Task: estimate the LDA (VWN) result for the iron nickel mercury nitride FeNi2HgN (#123) (constrained to the FeNi2ZnN lattice).
Answer: magnetic moment 0.35 μB/atom

Task: estimate the r2SCAN result for the rubidium thallium iodide Rb2TlI3 (#71).
Answer: theoretical bandgap energy 3.80 eV

Task: estimate the Stillinger-Weber (force field) result for ordered Cd0.875Zn0.125Se (#156) (remark: without LO-TO splitting).
Answer: ω_max(Γ) 308 cm-1

Task: estimate the r2SCAN result for B6N2P2SbAs (P1).
Answer: formation energy from the elements -0.17 eV per atom

Task: estimate the HSE06 result for ordered Cd0.5Hg0.5S (#160) (at 6 gigapascals).
Answer: unit-cell edge length a 4.064 Å, c 39.72 Å, density ρ 6.614 g/cm³, average nearest-neighbour interatomic distance 2.485 Å, minimum distance from Cd to its nearest neighbors 2.480 Å and maximum first-shell bond length around cadmium 2.483 Å

Task: estimate the PET-OMat-S (machine-learned potential) result for TaTiGe2 (P2/m).
Answer: volume per atom 16.7 Å3/atom

Task: estimate the HSE06 result for the barium magnesium zirconium selenide BaMgZrSe4 (#125) (+2.4% equibiaxial strain in (001)).
Answer: theoretical lowest direct bandgap 3.492 eV, E(ε) − E(0) 5.523 meV/atom and average of the two in-plane principal stresses (tension taken as positive) 1.079 GPa

Task: estimate the PBEsol result for In5CuS4Se4 (#111) (remark: doubtful: the gap is so narrow that the bands may be inverted).
Answer: direction-averaged hole mass mh (harmonic mean) 0.210 m₀

Q: What does LDA give for Al3Ga3Te2SeS3 (#157)?
A: The volume per atom is 24.2 Å3/atom.

Task: estimate the HSE06 result for intermetallic La2ScZn (#99) (remark: doubtful: it relaxed to a cell whose proportions differ from the given one's by over 8%).
Answer: formation energy from the elements -0.14 eV per atom

Task: estimate the PBEsol result for intermetallic LaCd2 (#191).
Answer: volume per atom 25.3 Å3/atom

Task: estimate the r2SCAN+rVV10 result for MgZnPbSnS4 (P2/m) (+1.2% uniaxial strain along [010]).
Answer: volume per atom 21.0 Å3/atom

Task: estimate the r2SCAN result for NaIBr2 (#12).
Answer: average electronic part of the relative permittivity 3.604 and n∞ (orientational average) 1.898

Task: estimate the PBEsol result for Ag2LaAs2 (P-3m1).
Answer: electron-phonon resistivity at 300 K 23.5 μΩ cm

Q: What does HSE06+D3(BJ) give for AsPO2F6 (#2)?
A: The volume per atom is 13.4 Å3/atom.

Q: What does PBEsol give for AgLi2PO4 (#121)?
A: The formation energy from the elements is -2.01 eV per atom.